First-principles data

With r2SCAN meta-GGA, we obtain for the Mn$_{2}$FeGa (110) surface [Imm2] a surface energy γ of 1.93 J m⁻².
Calculations on the (010) facet of IrO(OH) [Pmn2$_{1}$] with r²SCAN+rVV10 yield a surface energy γ of 1.87 J m⁻².
With DFT (PBEsol), we obtain for the BaTaO$_{3}$ (310) surface [Pm$\bar{3}$m] a surface energy γ of 1.29 J m⁻².
Calculations on the Mg$_{30}$CoAlO$_{32}$ (100) surface [P4/mmm] with r²SCAN+U yield a surface energy γ of 1.08 J m⁻².
Calculations on the (001) surface of AlOCl [Pmmn] with r2SCAN meta-GGA yield a surface energy γ of 0.03 J m⁻².
With r²SCAN+rVV10, we obtain for the SnSe$_{2}$ (110) surface [Pa$\bar{3}$] a surface energy γ of 0.24 J m⁻².
With r2SCAN meta-GGA, we obtain for the (100) surface of TiMnCo4Ge2 [P4/mmm] a surface energy γ of 2.10 J m⁻².
Calculations on the orthorhombic AgAlO$_{2}$ (210) surface with r2SCAN meta-GGA (remark: may be polar) yield a surface energy γ of 1.32 J m⁻².
Calculations on the In$_{2}$SnSe (11$\bar{2}$6) surface [R3m] with r²SCAN+rVV10 yield a surface energy γ of 0.35 J m⁻².
Calculations on the (11-20) surface of Be3Al2C3 [P3m1] with r2SCAN meta-GGA yield a surface energy γ of 1.94 J m⁻².
With DFT (PBEsol), we obtain for the Nb$_{8}$Mn$_{12}$Be$_{3}$Zn (010) surface [P2/m] (spin-restricted) a surface energy γ of 3.07 J m⁻².
With r2SCAN meta-GGA, we obtain for the MnFeO$_{3}$ (11$\bar{2}$0) surface [R3] a surface energy γ of 1.18 J m⁻².
With r2SCAN meta-GGA, we obtain for the Mn$_{5}$Rh$_{4}$Pt (10$\bar{1}$7) surface [R$\bar{3}$m] a surface energy γ of 2.13 J m⁻².
With r2SCAN meta-GGA, we obtain for the (301) surface of MnO [I-4m2] (remark: may be polar) a surface energy γ of 1.25 J m⁻².
With r2SCAN meta-GGA, we obtain for the (101) surface of ZrNb3Fe8 [I-42d] a surface energy γ of 2.65 J m⁻².
With r2SCAN meta-GGA, we obtain for the (001) surface of NbPO5 [C2/c] a surface energy γ of 0.53 J m⁻².